[HSE12s] Ba2CdB2O6, thin (100)-oriented layer, about 8 Å thick, with lead in place of the outermost barium: VBM depth below vacuum = 6.44 eV
[HSE06] NaCl-type indium monoselenide, Lu-for-In substitution, 1 out of 16 (remark: doubtful): substitution energy = -3.10 eV
[r2SCAN] Rh5Pt7 [No. 12], Pd-for-Pt substitution (next to 6 Pt and 6 Rh), 1 out of 21: substitution energy = 0.13 eV
[PBEsol] Nb4GaC2P [No. 187]: electronic density of states near the Fermi level (within about 0.2 eV) = 0.373 states/eV per atom, arithmetic mean of the Voigt and Reuss shear moduli = 123.7 GPa, Young's modulus (Voigt–Reuss–Hill average) = 309.7 GPa, C11 = 348.9 GPa, C12 = 100.2 GPa, C13 = 167.5 GPa